Calculated properties

Compound	Symmetry	Case	Method	Result	experiment
CuV2O6	P-1	-	DFT-PBEsol	theoretical minimum direct band gap 0.78 eV	-
chalcopyrite CdSnP2	I-42d	-	r2SCAN+rVV10	r2SCAN phonon thermal conductivity in the a direction at 300 K from Boltzmann transport theory 16.68 W/m·K; lattice thermal conductivity along the b axis at 300 K (BTE, r2SCAN) 16.68 W/m·K; lattice thermal conductivity along [001] at 300 K obtained by solving the BTE with r2SCAN force constants 16.78 W/m·K; r2SCAN BTE mean free path Λ_50 at 50% thermal conductivity accumulation at 300 K 309.8 nm; isotopically pure average lattice thermal conductivity at 300 K (r2SCAN, BTE) 17.47 W/m·K; four-phonon scattering rate of heat-carrying phonons normalized to their total rate at 300 K (Boltzmann equation, r2SCAN functional) 18.9 %	thermal conductivity 14 W/(m K) (chalcopyrite, 300 K)
layered perovskite Sr2MoO4	I4/mmm	(100) surface	DFT (r2SCAN)	specific surface energy 1.1 J/m2	-
K2NiF4-type Rb2MgF4	I4/mmm	-	DFT (r2SCAN)	calculated density 3.98 g/cm3; atomisation energy per atom 4.33 eV per atom	-